Q: What does r2SCAN+rVV10 give for a gain peak (mostly the O-H stretch of OH bonded to Hf and Si) in the infrared difference spectrum (after less before, reacting groups only, field normal to the surface, 20 cm-1 line width) of the step Hf-O-H* + SiH3(NiPr2) → Hf-O-SiH3* + HNiPr2 (earlier: HfCl4 binds at O-H and loses Cl as HCl, then H2O replaces the grafted group's Cl with OH, releasing HCl (three times)) on (101)-oriented alpha-cristobalite SiO2 with 4.9 Q3 Si-OH surface sites per nm² (1.6 nm² cell) (remark: not checked against measurements; the product may have lower forms)?
A: The per-cell gain in infrared absorption intensity, given as that of one equally tall line is 1.2 km/mol.

Q: What does r2SCAN+rVV10 give for a gain peak (mostly the Ge-H stretch of GeH bonded to three Si) in the infrared difference spectrum (after less before, reacting groups only, field normal to the surface, 20 cm-1 line width) of the step SiH3CH3(g) → SiH2CH3* + H* (at neighbouring atoms of two dimers in one row (bare Ge and bare Ge)) on clean Si(001)-2×1 (2.4 nm² cell) (remark: not checked against measurements; this method's intensities are noisy on Si and Ge, and weak ones by twofold or more; the product may have lower forms)?
A: The per-cell gain in infrared absorption intensity, given as that of one equally tall line is 19 km/mol.

Task: estimate the r2SCAN+rVV10 result for a gain peak (mostly the rock of CH3 bonded to N; the higher in wavenumber of 2 such) in the infrared difference spectrum (after less before, reacting groups only, field normal to the surface, 20 cm-1 line width) of the step N-H* + SiMe2(NMe2)2 → N-SiMe(NMe2)2* + CH4 on β-Si3N4(0001) with 6.0 NH2 and 6.0 NH per nm² (1.5 nm² cell) (remark: not checked against measurements; the product may have lower forms).
Answer: per-cell gain in infrared absorption intensity, given as that of one equally tall line 18 km/mol

Task: estimate the r2SCAN+rVV10 result for a gain peak (mostly the bend of OH bonded to two Al and Hf; the lower in wavenumber of 2 such) in the infrared difference spectrum (after less before, reacting groups only, field normal to the surface, 20 cm-1 line width) of the step O-H* + HfI4 → O-HfI3* + HI on hydroxylated (0001) surface of α-Al2O3 at a bridging OH coverage of 15.3 nm⁻² (1.4 nm² cell) (remark: not checked against measurements; the product may have lower forms).
Answer: per-cell gain in infrared absorption intensity, given as that of one equally tall line 71 km/mol

Task: estimate the r2SCAN+rVV10 result for a gain peak (mostly the symmetric C-H stretch of CH3 bonded to Si) in the infrared difference spectrum (after less before, reacting groups only, field normal to the surface, 20 cm-1 line width) of the step N-H* + SiMe3(NMe2) → N-SiMe3* + HNMe2 on (NH2 + H)/AlN(10-10) at full coverage (one NH2 atop each surface Al, one H atop each surface N) (0.9 nm² cell) (remark: not checked against measurements; the product may have lower forms).
Answer: per-cell gain in infrared absorption intensity, given as that of one equally tall line 3.7 km/mol